[HSE06 on r2SCAN geometries] non-crystalline InGaZnO4 formed by cooling at 270 kelvin per picosecond, O atom (bonded to 3 In and 1 Ga; 3.22 Å from the defect) at interstitial H (charge -1; as H on metal; nearest metals Zn at 1.7 Å, In at 1.8 Å, Zn at 2.9 Å, Ga at 3.2 Å and In at 3.4 Å) (remark: such values missed their lab check; a learned potential made the glass; usually not the lowest form at this charge; includes a lasting rearrangement of the glass): ¹⁷O quadrupolar coupling constant C_Q = 3.05 MHz